DFT results

tetragonal YRuRhP2 (space group I-4m2) / r2SCAN / mean atoms-in-molecules (AIM) basin volume for Y: 14.1 Å³ / mean atoms-in-molecules (AIM) basin volume for Ru: 16.0 Å³ / mean atoms-in-molecules (AIM) basin volume for Rh: 16.0 Å³ / mean atoms-in-molecules (AIM) basin volume for P: 15.4 Å³
Ba2CaCuCr2F14 (space group C2/c) / r2SCAN+U / mean atoms-in-molecules (AIM) basin volume for Ba: 23.4 Å³ / mean atoms-in-molecules (AIM) basin volume for Ca: 11.3 Å³ / mean atoms-in-molecules (AIM) basin volume for Cu: 9.1 Å³ / mean atoms-in-molecules (AIM) basin volume for Cr: 7.4 Å³ / mean atoms-in-molecules (AIM) basin volume for F: 13.4 Å³
Ru5GeSi4 (space group P4/mmm) / r2SCAN / mean atoms-in-molecules (AIM) basin volume for Ru: 15.1 Å³ / mean atoms-in-molecules (AIM) basin volume for Ge: 11.7 Å³ / mean atoms-in-molecules (AIM) basin volume for Si: 9.7 Å³
Sr3(BO3)2 (space group Pnnm) / r2SCAN / mean atoms-in-molecules (AIM) basin volume for Sr: 17.8 Å³ / mean atoms-in-molecules (AIM) basin volume for B: 1.6 Å³ / mean atoms-in-molecules (AIM) basin volume for O: 17.2 Å³
tetragonal ordered Ta2.5Nb0.5Rh (space group P-4m2) / r2SCAN / mean atoms-in-molecules (AIM) basin volume for Ta: 15.8 Å³ / mean atoms-in-molecules (AIM) basin volume for Nb: 15.0 Å³ / mean atoms-in-molecules (AIM) basin volume for Rh: 20.8 Å³
monoclinic BaTi6O12 (space group C2/m) / r2SCAN+U / mean atoms-in-molecules (AIM) basin volume for Ba: 26.2 Å³ / mean atoms-in-molecules (AIM) basin volume for Ti: 7.1 Å³ / mean atoms-in-molecules (AIM) basin volume for O: 13.3 Å³
La2HfFe9 (space group R-3m) / r2SCAN / mean atoms-in-molecules (AIM) basin volume for La: 20.5 Å³ / mean atoms-in-molecules (AIM) basin volume for Hf: 15.8 Å³ / mean atoms-in-molecules (AIM) basin volume for Fe: 14.7 Å³
monoclinic TiP2O7 (space group P21/c) / r2SCAN / mean atoms-in-molecules (AIM) basin volume for Ti: 6.7 Å³ / mean atoms-in-molecules (AIM) basin volume for P: 2.8 Å³ / mean atoms-in-molecules (AIM) basin volume for O: 16.1 Å³
monoclinic Ca3Ce2TiAs6 (space group C2/m) / r2SCAN / mean atoms-in-molecules (AIM) basin volume for Ca: 14.2 Å³ / mean atoms-in-molecules (AIM) basin volume for Ce: 20.1 Å³ / mean atoms-in-molecules (AIM) basin volume for Ti: 11.4 Å³ / mean atoms-in-molecules (AIM) basin volume for As: 33.9 Å³
orthorhombic YAu2Al5 (space group Immm) / r2SCAN / mean atoms-in-molecules (AIM) basin volume for Y: 16.6 Å³ / mean atoms-in-molecules (AIM) basin volume for Au: 35.5 Å³ / mean atoms-in-molecules (AIM) basin volume for Al: 12.1 Å³
triclinic Ag3CuS2 (space group P1) / r2SCAN / mean atoms-in-molecules (AIM) basin volume for Ag: 21.3 Å³ / mean atoms-in-molecules (AIM) basin volume for Cu: 16.6 Å³ / mean atoms-in-molecules (AIM) basin volume for S: 22.4 Å³
orthorhombic SrNi2Rh (space group Pmmn) / r2SCAN / mean atoms-in-molecules (AIM) basin volume for Sr: 20.4 Å³ / mean atoms-in-molecules (AIM) basin volume for Ni: 16.8 Å³ / mean atoms-in-molecules (AIM) basin volume for Rh: 24.3 Å³
triclinic C26H48N2O4 (space group P-1) / r2SCAN+rVV10 / mean atoms-in-molecules (AIM) basin volume for C: 8.2 Å³ / mean atoms-in-molecules (AIM) basin volume for H: 6.5 Å³ / mean atoms-in-molecules (AIM) basin volume for O: 17.7 Å³ / mean atoms-in-molecules (AIM) basin volume for N: 14.0 Å³
chursinite (Hg3AsO4) / r2SCAN / mean atoms-in-molecules (AIM) basin volume for Hg: 24.2 Å³ / mean atoms-in-molecules (AIM) basin volume for As: 7.9 Å³ / mean atoms-in-molecules (AIM) basin volume for O: 14.8 Å³
RbTaCl6 (space group C2/c) / r2SCAN+rVV10 / mean atoms-in-molecules (AIM) basin volume for Rb: 27.7 Å³ / mean atoms-in-molecules (AIM) basin volume for Ta: 10.7 Å³ / mean atoms-in-molecules (AIM) basin volume for Cl: 29.2 Å³
cubic CaMgInGa (space group F-43m) / r2SCAN / mean atoms-in-molecules (AIM) basin volume for Ca: 14.2 Å³ / mean atoms-in-molecules (AIM) basin volume for Mg: 8.1 Å³ / mean atoms-in-molecules (AIM) basin volume for In: 38.0 Å³ / mean atoms-in-molecules (AIM) basin volume for Ga: 32.6 Å³
orthorhombic Y6Ag5Ga (space group Cmmm) / r2SCAN / mean atoms-in-molecules (AIM) basin volume for Y: 17.2 Å³ / mean atoms-in-molecules (AIM) basin volume for Ag: 30.2 Å³ / mean atoms-in-molecules (AIM) basin volume for Ga: 30.5 Å³
rhombohedral Na4CeAc3S8 (space group R-3m) / r2SCAN+rVV10 / mean atoms-in-molecules (AIM) basin volume for Na: 9.9 Å³ / mean atoms-in-molecules (AIM) basin volume for Ce: 20.8 Å³ / mean atoms-in-molecules (AIM) basin volume for Ac: 24.5 Å³ / mean atoms-in-molecules (AIM) basin volume for S: 36.0 Å³
tetragonal Zr5Nb2 (space group I4/mmm) / r2SCAN / mean atoms-in-molecules (AIM) basin volume for Zr: 22.2 Å³ / mean atoms-in-molecules (AIM) basin volume for Nb: 20.6 Å³
cubic CaY3Fe (space group Pm-3m) / r2SCAN / mean atoms-in-molecules (AIM) basin volume for Ca: 20.7 Å³ / mean atoms-in-molecules (AIM) basin volume for Y: 29.1 Å³ / mean atoms-in-molecules (AIM) basin volume for Fe: 49.7 Å³
Pb2Cu(PO4)2 (space group C2/m) / r2SCAN+U / mean atoms-in-molecules (AIM) basin volume for Pb: 21.7 Å³ / mean atoms-in-molecules (AIM) basin volume for Cu: 13.2 Å³ / mean atoms-in-molecules (AIM) basin volume for P: 2.8 Å³ / mean atoms-in-molecules (AIM) basin volume for O: 15.4 Å³
monoclinic Hf2V4Cu3C3 (space group C2/c) / r2SCAN / mean atoms-in-molecules (AIM) basin volume for Hf: 13.5 Å³ / mean atoms-in-molecules (AIM) basin volume for V: 9.4 Å³ / mean atoms-in-molecules (AIM) basin volume for Cu: 16.2 Å³ / mean atoms-in-molecules (AIM) basin volume for C: 11.1 Å³
orthorhombic Ti2Co3Pt3 (space group Pmmm) / r2SCAN / mean atoms-in-molecules (AIM) basin volume for Ti: 8.8 Å³ / mean atoms-in-molecules (AIM) basin volume for Co: 11.6 Å³ / mean atoms-in-molecules (AIM) basin volume for Pt: 18.3 Å³
orthorhombic ordered W0.1875Mo0.8125 (space group Amm2) / r2SCAN / mean atoms-in-molecules (AIM) basin volume for W: 16.8 Å³ / mean atoms-in-molecules (AIM) basin volume for Mo: 15.4 Å³
NaBaLaBr6 (space group P-31c) / r2SCAN+rVV10 / mean atoms-in-molecules (AIM) basin volume for Na: 9.4 Å³ / mean atoms-in-molecules (AIM) basin volume for Ba: 29.0 Å³ / mean atoms-in-molecules (AIM) basin volume for La: 21.7 Å³ / mean atoms-in-molecules (AIM) basin volume for Br: 44.5 Å³
monoclinic MgHfZr4 (space group P21/m) / r2SCAN / mean atoms-in-molecules (AIM) basin volume for Mg: 8.0 Å³ / mean atoms-in-molecules (AIM) basin volume for Hf: 30.2 Å³ / mean atoms-in-molecules (AIM) basin volume for Zr: 25.1 Å³
monoclinic Mn9Co4Ga11 (space group Cm) / r2SCAN / mean atoms-in-molecules (AIM) basin volume for Mn: 12.9 Å³ / mean atoms-in-molecules (AIM) basin volume for Co: 12.8 Å³ / mean atoms-in-molecules (AIM) basin volume for Ga: 14.9 Å³
hexagonal DyCo4B (space group P6/mmm) / r2SCAN / mean atoms-in-molecules (AIM) basin volume for Dy: 14.9 Å³ / mean atoms-in-molecules (AIM) basin volume for Co: 12.5 Å³ / mean atoms-in-molecules (AIM) basin volume for B: 8.2 Å³
triclinic C16H22Cl6F2N2Sn (space group P-1) / r2SCAN+rVV10 / mean atoms-in-molecules (AIM) basin volume for N: 10.0 Å³ / mean atoms-in-molecules (AIM) basin volume for H: 5.7 Å³ / mean atoms-in-molecules (AIM) basin volume for Sn: 12.4 Å³ / mean atoms-in-molecules (AIM) basin volume for C: 9.9 Å³ / mean atoms-in-molecules (AIM) basin volume for Cl: 32.2 Å³ / mean atoms-in-molecules (AIM) basin volume for F: 16.9 Å³
C6H8BrN3O2 (space group P21/c) / r2SCAN+rVV10 / mean atoms-in-molecules (AIM) basin volume for C: 8.3 Å³ / mean atoms-in-molecules (AIM) basin volume for H: 5.7 Å³ / mean atoms-in-molecules (AIM) basin volume for O: 16.0 Å³ / mean atoms-in-molecules (AIM) basin volume for N: 11.5 Å³ / mean atoms-in-molecules (AIM) basin volume for Br: 34.0 Å³
orthorhombic ZrTa2Ru (space group Immm) / r2SCAN / mean atoms-in-molecules (AIM) basin volume for Zr: 13.7 Å³ / mean atoms-in-molecules (AIM) basin volume for Ta: 17.9 Å³ / mean atoms-in-molecules (AIM) basin volume for Ru: 21.4 Å³
tetragonal Nb4MoFe (space group P4/mmm) / r2SCAN / mean atoms-in-molecules (AIM) basin volume for Nb: 16.4 Å³ / mean atoms-in-molecules (AIM) basin volume for Mo: 18.1 Å³ / mean atoms-in-molecules (AIM) basin volume for Fe: 15.5 Å³